With r²SCAN, we obtain for Cr1 Re2 [P-3m1] a density of states within about 0.2 eV of the Fermi level of 0.989 states/eV per atom.